Calculated properties

[HSEsol] Y4Ru3Rh [P4/mmm]: DOS within ~0.4 eV of EF = 0.468 states/eV per atom
[SG4] ZrNiGe2 [P4/nmm], neutral v_Zr defect, 32-atom host supercell: DOS within ~0.4 eV of EF = 0.629 states/eV per atom
[HSE06] T′-CuLa₂O₄ [I4/mmm], B on the Cu site, 1/5 substitution: DOS within ~0.4 eV of EF = 0.075 states/eV per atom
[LDA] Hf2Cu3Ga [Fmmm], neutral Hf vacancy (next to 8 Cu, 4 Ga and 2 Hf), 36-atom cell: DOS within ~0.4 eV of EF = 0.668 states/eV per atom
[HSEsol] CuPd6AuSn4 [P-3m1]: DOS within ~0.4 eV of EF = 0.261 states/eV per atom
[PBEsol] Hf6In5Sb [Cmmm]: DOS within ~0.4 eV of EF = 0.618 states/eV per atom
[HSE12s] Si4C [Imm2], Bi substituting for Si (site 2 of 5), 1 in 40: DOS within ~0.4 eV of EF = 0.084 states/eV per atom
[PBEsol] Y5Rh2Pd [Fmmm], neutral Rh_Y defect (9-fold site), 32-atom host supercell: DOS within ~0.4 eV of EF = 0.797 states/eV per atom
[HSE06] PdNb2S6 [C2/m]: DOS within ~0.4 eV of EF = 0.072 states/eV per atom
[HSE06] Ti5CuSb3 [P6_3/mcm], Ge_Sb defect, substituted fraction x = 1/12: DOS within ~0.4 eV of EF = 0.496 states/eV per atom
[PBEsol] Hf4TiC5 [I4/m], Ta_Ti defect, substituted fraction x = 1/4: DOS within ~0.4 eV of EF = 0.153 states/eV per atom
[vdW-DF-cx] Au7AgIn2Sb2 [C2/m]: DOS within ~0.4 eV of EF = 0.404 states/eV per atom
[r²SCAN+D3(BJ)+SOC] LuPdSn [P31m], Y_Lu defect, substituted fraction x = 1/9: DOS within ~0.4 eV of EF = 0.382 states/eV per atom
[PBEsol] TaCuAl2 [P4/mmm], neutral Al vacancy, 32-atom cell: DOS within ~0.4 eV of EF = 0.336 states/eV per atom
[r2SCAN] Ag5Al [Cm], Sn substituting for Al, 1 in 6: DOS within ~0.4 eV of EF = 0.250 states/eV per atom
[HSE12s] B2 RuAl, Pb_Ru defect, substituted fraction x = 1/16: DOS within ~0.4 eV of EF = 0.376 states/eV per atom
[r2SCAN] LaRuIn5 [P4/mmm], neutral v_In defect (12-fold site), 28-atom host supercell: DOS within ~0.4 eV of EF = 0.547 states/eV per atom
[MVS] In5As3Sb2 [C2/m]: DOS within ~0.4 eV of EF = 0.442 states/eV per atom
[LDA] Y4HfZrAs5P [Cm]: DOS within ~0.4 eV of EF = 0.303 states/eV per atom
[PBEsol] Ti5TaIr2 [P-4m2]: DOS within ~0.4 eV of EF = 1.157 states/eV per atom
[PBEsol] MgLa2Zn4Si3 [C222], Li substituting for Zn (site 1 of 3), 1 in 12: DOS within ~0.4 eV of EF = 0.303 states/eV per atom
[r²SCAN+rVV10] Pd3NiSe6 [R3] (remark: doubtful): DOS within ~0.4 eV of EF = 0.474 states/eV per atom
[HSE06] Cu3Al4 [R-3m]: DOS within ~0.4 eV of EF = 0.268 states/eV per atom
[LDA] Ag2ZnGeTe4 [I-42m]: DOS within ~0.4 eV of EF = 0.227 states/eV per atom